Computed values

the (110) ZrHf₂ScN₄ surface [No. 123] was studied in r2SCAN meta-GGA, where its vacuum work function equals 2.04 eV.
Within r²SCAN+U, the (310) spinel zinc iron oxide surface is found to have a surface energy per unit area of 1.44 J m⁻².
witherite (barium carbonate) [No. 62] (gap: HSE06, wavelength: 589, thickness: 500) was studied in r²SCAN with independent particles and HSE06's gap, at long wavelengths, where its static refractive index in the independent-particle approximation equals 1.64 and its static birefringence Δn (IPA) equals 0.138. In the lab, it shows a refractive index of 1.6 (pigment) and a size of the birefringence of 0.148 (witherite, single crystal, at 589 nm).
wurtzite beryllium selenide [No. 186] (temperature: 300) was studied in r2SCAN meta-GGA, where its maximum directional lattice thermal conductivity at room temperature from the Boltzmann transport equation with r2SCAN equals 81.53 W m⁻¹ K⁻¹, its average LTC at room temperature excluding isotope scattering, from r2SCAN Boltzmann transport calculations equals 187.78 W m⁻¹ K⁻¹, its four-phonon (4ph) share of scattering among the phonons responsible for heat transport at room temperature from the Peierls–Boltzmann equation in r2SCAN equals 7.4 %, its κ-weighted median phonon MFP (r2SCAN, BTE, 300 K) equals 115.6 nm, its lattice thermal conductivity along the a axis at room temperature from the Boltzmann transport equation with r2SCAN equals 81.53 W m⁻¹ K⁻¹ and its b-axis lattice thermal conductivity at room temperature from the Boltzmann transport equation with r2SCAN equals 81.53 W m⁻¹ K⁻¹.
Within the Bethe-Salpeter equation (on r²SCAN's bands, from G0W0's gap), ZnRbBrCl₂ [No. 62] (gap: G0W0) is found to have a calculated E_opt (lowest bright exciton, QP gap from G0W0) of 5.71 eV.
GaInPt [No. 216] was studied in r2SCAN meta-GGA, where its rigidity modulus equals 24 GPa and its E equals 68 GPa.
Within r²SCAN+D4, the (011̄8) surface plane of zirconium (Zr) [No. 166] is found to have a vacuum work function of 3.67 eV. Experiment gives Zr (P63/mmc) a work function of 4.13 eV (compact iodide-process wire after prolonged annealing, thermionic emission).
AlIn₃LiP₃TeS [No. 44] was studied in r²SCAN+rVV10, where its magnetization M equals 0.00 μB/atom.
Within r²SCAN+U, AgCrVO3F3 [P212121] is found to have a mass density of 4.65 g/cm³ and an energy relative to competing phases of 33 meV/atom.
NbZrCN [No. 129] was studied in PBEsol with the coupling to phonons, where its γ equals 7.16 mJ/(mol K²).
Co₃Mn₂VGe₂P [No. 38] was studied in r2SCAN meta-GGA, where its compression modulus equals 166 GPa.
Nb₆MgO₁₆ [No. 1] (temperature: 300) was studied in Boltzmann equation in PET-MAD, on a structure that the potential relaxed and DFT didn't, where its κC/(κP + κC) at room temperature (phonon BTE, ML potential) equals 27.65 %, its proportion of heat-carrying phonon scattering due to 4-phonon interactions at room temperature (Peierls-Boltzmann equation, machine-learning force field) equals 4.1 %, its phonon mean free path at which the normalized cumulative κL reaches 0.5 (BTE with an MLFF, T = 300 K) equals 13.3 nm, its κph(300 K) along a from Boltzmann transport with a machine-learned force field equals 3.71 W m⁻¹ K⁻¹, its lattice contribution to the thermal conductivity along b at room temperature (Boltzmann transport, ML interatomic potential) equals 4.00 W m⁻¹ K⁻¹ and its c-axis lattice thermal conductivity at room temperature from the Boltzmann transport equation with a machine-learned potential equals 3.17 W m⁻¹ K⁻¹.
Within r2SCAN meta-GGA, BeZnGe₂N₄ [No. 82] is found to have a high-frequency dielectric constant of 5.29, a frequency of the lowest-lying optic mode at the zone centre of 202 1/cm, a wavenumber of the highest vibrational mode at the Brillouin zone center with TO–LO splitting of 863 1/cm and a mean infrared-active phonon frequency of 553 1/cm.
Within r2SCAN meta-GGA, infinite-layer PdLaO₂ is found to have a formation enthalpy of -2.16 eV per atom.
CuLiAsP₃ [No. 4] (temperature: 600, bands: hse06, carriers: holes, doping: 19) was studied in phonons at Γ and the response to a field (r²SCAN+rVV10), where its zero-frequency dielectric constant ε(0) given to AMSET equals 12.3 and its effective polar phonon energy equals 38 meV.
Within r²SCAN+U, V₂TiAl₂O₁₀ [No. 11] is found to have a rigidity modulus of 78 GPa and an E of 198 GPa.
AuMgSeI [No. 26] was studied in HSEsol, where its average volume per atom equals 31.8 Å3/atom.
Within r²SCAN+D4, delta-Sb₂Te (remark: only rough, in a semimetal) is found to have a second-highest principal plasma energy divided by the highest of 1.
Within r2SCAN meta-GGA, LaSrC₄ [No. 123] is found to have a calculated energy gap of 0.00 eV.
Within HSE06 hybrid DFT, ordered BeSe₀.₅S₀.₅ [No. 160] is found to have a formation enthalpy of -1.05 eV per atom.
Rh₂FeO₄ [No. 141] was studied in r²SCAN+U, where its average volume per atom equals 11.3 Å3/atom.
zinc monoxide (ZnO) [No. 216] (temperature: 300, grain: 1000) was studied in Boltzmann equation in the hybrid HSE06, where its average lattice thermal conductivity at room temperature from the Boltzmann transport equation (HSE06) equals 59.81 W m⁻¹ K⁻¹, its lattice thermal conductivity along the least conductive direction at room temperature (BTE, HSE06) equals 59.81 W m⁻¹ K⁻¹, its ratio of largest to smallest principal lattice thermal conductivity at room temperature from the phonon Boltzmann equation at the HSE06 level equals 1.00, its average phonon linewidth as a percentage of frequency at room temperature from a BTE calculation at the HSE06 level equals 0.82 %, its coherence fraction κC/κL at room temperature (HSE06, BTE) equals 0.66 % and its HSE06 mean phonon thermal conductivity κph from the Boltzmann transport equation at room temperature and 1000 nm grain size equals 44.76 W m⁻¹ K⁻¹. Experimentally, ZnO (wurtzite, P63mc) has a thermal conductivity of 60 W/(m K) (300 K).
Ni₄FeGd [No. 51] was studied in r2SCAN meta-GGA, where its average volume per atom equals 13.8 Å3/atom.
ordered Ga₀.₂₅Al₀.₇₅As [No. 186] was studied in r2SCAN meta-GGA, where its mass density equals 4.09 g/cm³, its energy relative to competing phases equals 10 meV/atom and its cohesive energy Ec equals 3.71 eV per atom.
In₂RhRu [No. 225] was studied in Meep, on r²SCAN+rVV10, where its image contrast of the mask's dense lines equals 99.0 % and its mask's best-focus shift between two pitches equals 6.9 nm.
the (201) AlRhNb₆ surface [No. 200] was studied in r2SCAN meta-GGA, where its surface energy per unit area equals 2.40 J m⁻².
Mg4CdS5 [I4/m] was studied in r2SCAN meta-GGA, where its compression modulus equals 80 GPa.
Within r²SCAN's bands fitted to HSE06's (with spin-orbit coupling), silicon dicarbide (SiC₂) [No. 166] (temperature: 900, bands: hse06, carriers: holes, doping: 19) is found to have an Eg used (HSE06+SOC) of 1.58 eV.
Within r²SCAN+rVV10, MgPb₄Se₅ [No. 12] is found to have a formation enthalpy of -0.80 eV per atom.
Within r2SCAN meta-GGA, Os₂Th [No. 194] is found to have a magnetization M of 0.00 μB/atom.
La6RhO12 [R-3] was studied in r2SCAN meta-GGA, where its rigidity modulus equals 51 GPa and its E equals 135 GPa.
Within HSE06 hybrid DFT, ordered CuBTe₀.₂₅Se₁.₇₅ [No. 1] (remark: without LO-TO splitting) is found to have a highest Γ-point phonon frequency of 643 1/cm.